Crystal, Symmetry, Method, Net magnetic moment [μB/atom]
Ti2Cu3, "P4/nmm, No. 129", GGA-PBE, 0.00